Simulation summary

In experiments on ZnO (P63mc), the band gap is 3.2 eV (bulk). GW (G0W0 from PBE) gives zinc oxide (ZnO) a calculated band gap of 1.89 eV.
Measurements on SiO2 (P42/mnm) find a C44 of 258 GPa (stishovite, Brillouin scattering), a Poisson's ratio of 0.217 (stishovite, 298 K, isotropic aggregate average from single-crystal elastic constants), a longitudinal speed of sound of 11.9 km/s (stishovite), a transverse speed of sound of 7.16 km/s (stishovite, 300 K) and a Debye temperature of 1217 K (stishovite, from elastic constants, from room-temperature mean sound velocity). PET-OMat-S (machine-learned potential) gives stishovite (SiO2) (P42/mnm) a C$_{44}$ of 228.8 GPa, a ν$_H$ of 0.204, a longitudinal acoustic velocity (polycrystalline average) of 11.30 km/s, a shear sound speed (polycrystalline) of 6.891 km/s and a θ$_D$^el of 1131 K.
PBE0@PBE predicts that Ga$_6$N$_8$SiZn (Pm) has a calculated band gap of 3.83 eV.
BLYP+D3 gives CdBe3Se2Te2 (Pm) a calculated minimum direct band gap of 2.092 eV.
HSE06@PBE predicts that indium gallium telluride (InGa$_3$Te$_4$) (P3m1) (uniaxial strain ε = +1.5% along [1-100]) has a calculated minimum direct band gap of 0.653 eV.
PBE predicts that tetragonal Si$_2$W (+2% isotropic strain within the (001) plane) has a density of electronic states g(E) within roughly 0.2 eV on either side of the Fermi level of 0.091 states/eV per atom, a strain energy of 15.87 meV per atom and a direction-averaged in-plane stress σ$_{ip}$ (positive for tension) of 9.248 GPa.
PET-OMat-S (machine-learned potential) gives cobalt zirconium silicide (Co$_2$ZrSi$_6$) (P-3m1) a shear modulus (VRH average) of 61.05 GPa, a Young's modulus E in the Hill approximation of 159.4 GPa, a C$_{11}$ of 207.7 GPa, a C$_{12}$ of 115.1 GPa, a C$_{13}$ of 83.86 GPa and a C$_{33}$ of 250.8 GPa.
MACE-MPA-0+D3(BJ) (machine-learned potential) gives LuInSi2O7 (C2) a lowest zone-center optical phonon frequency (negative if imaginary) of 98.82 cm^-1.